the gas-phase dissociative electron attachment e⁻ + GeH2Cl → GeH2 + Cl⁻; r2SCAN-D4//ωB97X-D3(BJ) (remark: not checked against measurements); 0 K thermochemical threshold energy -0.30 eV
ionizing collision of an electron with a free NbF$_5$(AsH$_3$) molecule producing NbF$_4$(AsH$_3$) + F⁺ + 2e; r2SCAN-D4//ωB97X-D3(BJ) (remark: not checked against measurements); 0 K thermochemical threshold energy 23.08 eV
electron-impact ion-pair formation from gas-phase WCl$_6$ giving WCl$_5$⁺ and Cl⁻; CCSD(T)//ωB97X-D3(BJ) (remark: not checked against measurements; some of this molecule's thresholds have a large triples correction); 0 K thermochemical threshold energy 7.16 eV
electron ionization of gaseous In(CF$_3$)$_3$ with neutral loss of In(CF$_3$)$_2$ to leave CF$_3$⁺ and 2 free electrons; B2GP-PLYP-D3(BJ)//ωB97X-D3(BJ) (remark: not checked against measurements); 0 K thermochemical threshold energy 11.45 eV
the gas-phase dissociative ionization e⁻ + Si(CH2Ph)(OMe)3 → Si(CH2Ph)(OMe)2 + OCH3⁺ (rearranged) + 2 e⁻; B2GP-PLYP-D3(BJ)//ωB97X-D3(BJ) (remark: not checked against measurements); 0 K thermochemical threshold energy 12.40 eV
Cl-atom loss on electron ionization of gaseous WH$_2$Cl$_3$ (products: WH$_2$Cl$_2$⁺ + Cl + 2 e⁻); B2GP-PLYP-D3(BJ)//ωB97X-D3(BJ) (remark: not checked against measurements; a structure keeps a stray imaginary mode); 0 K thermochemical threshold energy 11.72 eV
gas-phase ion-pair formation e⁻ + Si(CH2tBu)Cl3 → Si(CH2tBu)Cl2⁺ + Cl⁻ + e⁻; ωB97M-V//ωB97X-D3(BJ) (remark: not checked against measurements); 0 K thermochemical threshold energy 7.97 eV
SnH$_2$(NH$_2$)⁻ + H dissociation channel of electron attachment to an isolated SnH$_3$(NH$_2$) molecule; PBE0-D3(BJ)//ωB97X-D3(BJ) (remark: not checked against measurements); 0 K thermochemical threshold energy 1.25 eV
reaction ZrCl$_2$(NH$_2$)(g) + e⁻ → ZrCl$_2$(g) + NH$_2$⁻(g); PBE0-D3(BJ)//ωB97X-D3(BJ) (remark: not checked against measurements); 0 K thermochemical threshold energy 3.91 eV
gas-phase dissociative ionization e⁻ + AgCl(PMe3) → Ag(PMe3) + Cl⁺ + 2 e⁻; B2GP-PLYP-D3(BJ)//ωB97X-D3(BJ) (remark: not checked against measurements); 0 K thermochemical threshold energy 17.42 eV
gas-phase dissociative electron attachment e⁻ + HfCpH2 → HfCpH⁻ + H; B2GP-PLYP-D3(BJ)//ωB97X-D3(BJ) (remark: not checked against measurements; spin-contaminated); 0 K thermochemical threshold energy 2.79 eV
BaCl⁻ + Cl dissociation channel of electron attachment to an isolated BaCl$_2$ molecule; PBE0-D3(BJ)//ωB97X-D3(BJ) (remark: not checked against measurements); 0 K thermochemical threshold energy 3.99 eV